Simulation summary

At the RPA@PBEsol//r²SCAN+rVV10 level, H₂S adsorbate on the clean (110) face of rutile-structured TiO₂ (coverage 0.87 per nm², intact) (remark: depends on the slab's thickness) shows an adsorption energy (negative if bound) of -0.69 eV.
At the RPBE-D3//r²SCAN+rVV10 level, BuNH2 adsorbed on β-Si3N4(0001) with 6.0 F and 6.0 NH per nm² (coverage 0.67 per nm², intact) (remark: not checked against measurements) shows an adsorption energy (negative if bound) of -0.55 eV.
At the RPBE//rev-vdW-DF2 level, adsorbed AlH(CH₃)₂ on Al-terminated RuAl(100) carrying 22.3 pre-adsorbed Ru per nm² (1.07 nm² cell) (remark: the same calculation in rev-vdW-DF2 missed its lab check on clean surfaces; a bond is so stretched that an adsorbate may be little more than its pieces; the program warned about an electronic state; an adsorbed state may be short-lived; it may split as it lands; the layer is metastable) shows an adsorption energy (negative if bound) of -2.97 eV and a change in adsorption energy from the clean surface (positive if weaker) of -1.69 eV.
According to HSE06-D3//r²SCAN+rVV10, adsorbed SiF₂ on alpha-cristobalite SiO₂(101), 4.9 single SiOH/nm² (coverage 0.61 per nm², intact) (remark: the same calculation in r2SCAN+rVV10 missed its lab check; at best metastable, as a reacted form is lower in r2SCAN+rVV10) has an adsorption energy (negative if bound) of -0.80 eV.
According to r²SCAN+rVV10, ZrCl4 adsorbed on Si0.5Ge0.5(100)-(2×1), with one Cl on each dimer atom (coverage 0.82 per nm², intact) (remark: not checked against measurements; one random arrangement of the alloy) has an adsorption energy (negative if bound) of -0.36 eV.
According to optB88-vdW//rev-vdW-DF2, CH₃ on Ru(0001) with 13.8 preadsorbed CH per nm² (1.02 nm² cell) (remark: the same calculation in rev-vdW-DF2 missed its lab check on clean surfaces) has an adsorption energy (negative if bound) of -0.80 eV and a change in adsorption energy from the clean surface (positive if weaker) of 1.54 eV.
According to HSE06-D3//r²SCAN+rVV10, HBr adsorbate on a hydroxylated monoclinic HfO₂(001) surface with a bridging OH coverage of 7.6 per nm² (coverage 0.95 per nm², intact) (remark: not checked against measurements; at best metastable, as a reacted form is lower in r2SCAN+rVV10) has an adsorption energy (negative if bound) of -0.44 eV.
At the r²SCAN+rVV10//rev-vdW-DF2 level, SiF₄ adspecies on the Si-terminated (011) surface of IrSi (cell axes b < a < c) (remark: the same calculation in rev-vdW-DF2 missed its lab check) shows an adsorption energy (negative if bound) of -0.33 eV and a formation energy (against HF(g), SiH4(g) and H2(g)) of -5.87 eV.
According to r²SCAN+rVV10 in VASP, SiH₄ on Si(100)-(2×1) with each dimer atom capped by a single H (coverage 0.85 per nm², intact) (remark: not checked against measurements) has an adsorption energy (negative if bound) of -0.20 eV.
At the rev-vdW-DF2 level, diethylzinc on clean Cu(111) (coverage 0.67 per nm², intact) (remark: the same calculation in r2SCAN+rVV10 missed its lab check; at best metastable, as a reacted form is lower in r2SCAN+rVV10) shows an adsorption energy (negative if bound) of -0.83 eV.
According to r²SCAN+rVV10, BMe3 adsorbed on bare Ge(100), with buckled dimers (p(2×2)) (coverage 0.78 per nm², intact) (remark: this method missed its lab check) has an adsorption energy (negative if bound) of -0.48 eV.
At the HSE06-D3//r²SCAN+rVV10 level, atomic F adsorbed on hydroxylated tetragonal SrTiO3(001), SrO-ended, with 3.3 OH that bridge two Sr and 3.3 lattice OH per nm² (coverage 0.83 per nm²) (remark: not checked against measurements; the real surface's reconstruction is left out; the surface is metastable, as it has a lower form; a bond of the surface opens) shows an adsorption energy (negative if bound) of -2.65 eV and an adsorption energy (against half a free F2 molecule) of -1.88 eV.
According to RPBE-D3//r²SCAN+rVV10, thiophene adsorbed on bare α-Al2O3(0001) (coverage 0.73 per nm², intact) (remark: not checked against measurements) has an adsorption energy (negative if bound) of -0.96 eV.
At the r²SCAN+rVV10 level, CF₂ adsorbed on hydroxylated wurtzite ZnO(101̄0), with 3.0 terminal OH, 3.0 bridging OH and 3.0 H₂O per nm² (coverage 0.75 per nm², intact) (remark: not checked against measurements; at best metastable, as a reacted form is lower in r2SCAN+rVV10; a bond of the surface opens) shows an adsorption energy (negative if bound) of -1.98 eV.
According to r²SCAN+rVV10//rev-vdW-DF2, Al(CH₃)Cl₂ on the (111) surface of molybdenum (remark: the same calculation in rev-vdW-DF2 missed its lab check) has an adsorption energy (negative if bound) of -4.02 eV and a formation energy (against Al(s), CH4(g), HCl(g) and H2(g)) of -5.57 eV.
According to rev-vdW-DF2, HfCp2Cl2 adsorbed on TiN(111), with a full layer of O in the places of the next N (coverage 1.08 per nm², intact) (remark: not checked against measurements; an idealized termination; a bond of the surface opens) has an adsorption energy (negative if bound) of -0.77 eV.